Simulation summary

| Crystal | Space group | Case | Functional | Average DOS within approximately ±0.2 eV of the Fermi level [states/eV per atom] |
|---|---|---|---|---|
| Ir₄PdPt₃ | I4/mmm, no. 139 | constrained to the Co₄PdPt₃ lattice | PBEsol | 1.108 |